DFT results

Calculations on Rb$_{6}$Si$_{2}$O$_{7}$ in No. 14 with r²SCAN yield a B/G of 2.09, a longitudinal sound velocity of 4.17 km s⁻¹, a transverse sound velocity of 2.25 km s⁻¹, a Debye velocity of 2.52 km s⁻¹, a characteristic Debye temperature Θ of 280 K and a minimum lattice contribution to the thermal conductivity of 0.68 W m-1 K-1.

Calculations on Bi$_{2}$BaNa$_{4}$ in No. 166 with r2SCAN+rVV10 yield an avg. Bader vol. (Na) of 12.1 Å^3, an avg. Bader vol. (Ba) of 32.8 Å^3 and an avg. Bader vol. (Bi) of 73.4 Å^3.

With r²SCAN, we obtain for NaZn<sub>4</sub>AsP<sub>2</sub> in R-3m, No. 166 an enthalpy of formation of -0.39 eV atom⁻¹.

Calculations on Ga$_{4}$Au$_{3}$Ca in No. 123 with r²SCAN (remark: metallic, and in good metals electrons carry most of the heat) yield a B/G of 4.29, a longitudinal sound velocity of 3.40 km s⁻¹, a transverse sound velocity of 1.43 km s⁻¹, a Debye velocity of 1.62 km s⁻¹, a characteristic Debye temperature Θ of 178 K and a minimum lattice contribution to the thermal conductivity of 0.47 W m-1 K-1.